ordered Sn$_{0.2}$Si$_{0.8}$C (P3m1), $\mathrm{Sn_{i}}$[0], 30-atom supercell; PBE; largest displacement of a host atom: 2.005 angstrom
ordered Hf$_{0.25}$Zr$_{0.5}$Ti$_{0.25}$O$_2$ (I-4), $\mathrm{Cu_{i}}$[0], 24-atom supercell; PBE; largest displacement of a host atom: 0.267 angstrom
Mg3MnTe4 (P-4m2), neutral Mn interstitial, 32-atom cell; LDA (remark: doubtful: the result may have an error that comes from the set-up or the analysis); largest displacement of a host atom: 2.404 angstrom
AuCuSb (gold copper antimonide) (Pmm2), $\mathrm{Sb_{i}}$[0], 24-atom supercell; PBEsol; largest displacement of a host atom: 0.679 angstrom
Cu$_3$In$_2$AlO$_6$ (copper indium aluminum oxide) (C2/m), $\mathrm{V_{O}}$[0] (next to 1 Al and 1 Cu), 36-atom supercell; PBEsol; largest displacement of a host atom: 0.342 angstrom
Si$_2$CGe (R3m), $\mathrm{V_{Si}}$[0] (4-fold site), 28-atom supercell; r²SCAN; largest displacement of a host atom: 0.431 angstrom
Ti2TaWN2 (P4mm), neutral W-on-Ti antisite (site 1 of 2), 24-atom cell; PBEsol; largest displacement of a host atom: 0.055 angstrom
InTe (indium telluride) (P6$_3$/mmc), $\mathrm{O_{i}}$[0], 32-atom supercell; PBE+D3(BJ); largest displacement of a host atom: 0.803 angstrom
alpha-Si$_3$N$_4$, $\mathrm{O_{i}}$[0], 28-atom supercell; PBE; largest displacement of a host atom: 0.263 angstrom
ordered In$_{0.5}$Al$_{0.5}$P$_{0.5}$As$_{0.5}$ (Pmm2), $\mathrm{Al_{i}}$[0], 32-atom supercell; LDA; largest displacement of a host atom: 0.125 angstrom
Sn$_2$Si$_4$C$_3$Ge$_3$ (P3m1), $\mathrm{V_{C}}$[0] (site 2 of 3), 36-atom supercell; PBEsol; largest displacement of a host atom: 0.809 angstrom
ordered Mg$_{0.25}$Cd$_{0.25}$Zn$_{0.5}$O (P3m1), $\mathrm{Mg_{i}}$[0], 32-atom supercell; PBEsol; largest displacement of a host atom: 1.285 angstrom
TaSiC$_2$ (P6$_3$mc), $\mathrm{F_{i}}$[0], 32-atom supercell; PBEsol; largest displacement of a host atom: 0.194 angstrom
La2Ti2SiO9 (C2/m), neutral Si interstitial, 28-atom cell; PBEsol; largest displacement of a host atom: 0.843 angstrom
ordered Sn$_{0.5}$Ge$_{0.5}$O$_2$ (Cmmm), $\mathrm{F_{i}}$[0], 24-atom supercell; PBE; largest displacement of a host atom: 0.917 angstrom
Ir-Cu compound IrCu (P-6m2), $\mathrm{H_{i}}$[0], 36-atom supercell; PBEsol; largest displacement of a host atom: 0.062 angstrom
LaCuOSe (P4/nmm), neutral Cu interstitial, 32-atom cell; PBE; largest displacement of a host atom: 2.059 angstrom
tetragonal SiS$_2$ (I-42d), $\mathrm{S_{i}}$[0], 24-atom supercell; r²SCAN; largest displacement of a host atom: 0.987 angstrom
ordered W$_{0.5}$Mo$_{0.5}$STe (P-6m2), $\mathrm{Cu_{i}}$[0], 24-atom supercell; rev-vdW-DF2; largest displacement of a host atom: 0.111 angstrom
ordered Sn$_{0.75}$Si$_{0.25}$C (P-43m), $\mathrm{O_{i}}$[0], 32-atom supercell; PBE; largest displacement of a host atom: 0.613 angstrom
Hg (P6/mmm), $\mathrm{O_{i}}$[0], 27-atom supercell; PBEsol; largest displacement of a host atom: 0.473 angstrom
Zr$_4$Co$_4$BiSb$_3$ (zirconium cobalt bismuth antimonide) (P-43m), $\mathrm{Co_{i}}$[0], 24-atom supercell; PBE; largest displacement of a host atom: 0.077 angstrom
CrNbC$_2$ (chromium niobium carbide) (R-3m), $\mathrm{O_{i}}$[0], 28-atom supercell; PBE; largest displacement of a host atom: 0.325 angstrom
wurtzite GaN (P63mc), neutral Ga interstitial, under +0.75% of biaxial strain in the (0001) plane, 36-atom cell; PBE; largest displacement of a host atom: 0.205 angstrom